Computed values

dehydrated a-SiO$_{2}$ surface carrying free OH groups (1.4 per nm²) alongside strained, exposed Si atoms, C atom (bonded to 3 H and C) of intact adsorbed SiMe3(OEt), θ = 0.69 nm⁻² | PBEsol ΔSCF on r2SCAN+rVV10 geometries (remark: its lab check passed, but had no case like this; one small patch, and a learned potential made the glass; the surface is metastable, as it has a lower form) | core-level C 1s binding energy (from the vacuum level of the adsorbate-free surface, calibrated to one measured line): 290.98 eV